Computed values

cubic GaAs(111)A on top of orthorhombic RuGa2(001), coincidence cell 2 by r2SCAN+rVV10 => separation work 1.70 J m-2, shortest film–substrate distance 2.35 Å, interfacial dipole energy 0.725 eV
P63/mmc Hf2S(0001) on Fd-3m Ti2C(111) by r2SCAN+rVV10 => separation work 4.77 J m-2, shortest film–substrate distance 2.28 Å, contact potential difference Φ(Hf2S) − Φ(Ti2C) -0.769 eV
tetragonal TiAl(110) on top of cubic Co2FeGa(100) by r2SCAN+rVV10 => separation work 5.85 J m-2, shortest film–substrate distance 2.45 Å, contact potential difference Φ(TiAl) − Φ(Co2FeGa) -0.0683 eV
orthorhombic ZrGe2(001) on top of cubic Cu(100), coincidence cell 2 by r2SCAN+rVV10 => separation work 2.63 J m-2, shortest film–substrate distance 2.34 Å, contact potential difference Φ(ZrGe2) − Φ(Cu) -0.325 eV
a-SiO2/a-HfO2 interface with C–Ge oxide interlayer (cation ratio 75:25) by r2SCAN (remark: a learned potential made the glass) => ΔVt -0.418 V, increase in total thickness (Δd) 3.61 Å, ΔE per cation vs. crystalline oxide 0.026 eV
cubic NaCl(100)/cubic GaAs(110) heterojunction, coincidence cell 2 by r2SCAN+rVV10 with HSE06 band edges => VBO (NaCl relative to GaAs) -3.67 eV, CBO (NaCl relative to GaAs) 1.71 eV
tetragonal Y2BiO2(101) on top of hexagonal Ni3N(10-11), coincidence cell 3 by r2SCAN+rVV10 => separation work 2.21 J m-2, shortest film–substrate distance 1.90 Å, contact potential difference Φ(Y2BiO2) − Φ(Ni3N) -0.989 eV
CaI2 on In2Se3-tet by r2SCAN+rVV10 => interlayer binding energy 9.14 meV/Å², interlayer distance 3.66 Å, interface dipole potential step -0.0578 eV